[ωB97X-D3(BJ)] pre-reactive complex of the abstraction SnCl2 + SiCl3 → SnCl + SiCl4 in the gas phase, in the doublet electronic state: Sn-Cl distance (bond that the reaction breaks) = 2.33 Å, Sn-Cl Mayer bond order (bond that the reaction breaks) = 1.00, Si-Cl distance (bond that the reaction forms) = 3.88 Å, Si-Cl Mayer bond order (bond that the reaction forms) = 0.04
[ωB97X-D3(BJ)] reactant complex (RC) of the protolysis Sn(CH3O)Cl(g) + CH3OH(g) → Sn(CH3O)2(g) + HCl(g), total electron spin 0: Sn-Cl distance (bond that the reaction breaks) = 2.41 Å, Sn-Cl Mayer bond order (bond that the reaction breaks) = 0.87, H-O distance (bond that the reaction breaks) = 0.98 Å, H-O Mayer bond order (bond that the reaction breaks) = 0.89, Sn-O distance (bond that the reaction forms) = 2.33 Å, Sn-O Mayer bond order (bond that the reaction forms) = 0.33
[ωB97X-D3(BJ)] metathesis reaction SnCl2 + SiH(CH3)3 → SnHCl + SiCl(CH3)3 in the gas phase: Sn-Cl distance (reacting bond in the first reactant) = 2.35 Å, Sn-Cl Mayer bond order (reacting bond in the first reactant) = 1.01, Hirshfeld charge on the Sn in the first reactant = 0.49 e, Si-H distance (reacting bond in the second reactant) = 1.49 Å, Si-H Mayer bond order (reacting bond in the second reactant) = 0.94, Hirshfeld charge on the Si in the second reactant = 0.36 e